monoclinic (P21/c) Hf0.5Zr0.5O2 with Y on 6.25% of the cation sites, Ge on 3.12% of the cation sites and compensating vacancies on 1.56% of the O sites, stress-free, one quasi-random Zr15Hf14Y2GeO63 cell
functional: LDA
one third of the trace of the static dielectric tensor at fixed strain: 18.1
lowest principal static dielectric constant at constant strain: 15.2
intermediate principal static κ at fixed strain: 18.8
ε_max^S (static, largest principal value): 20.4